First-principles data

1. Mg4Rh2PtAu [R-3m], +1% biaxial strain in the (0001) plane: PBEsol mean atomic volume 15.4 A^3/atom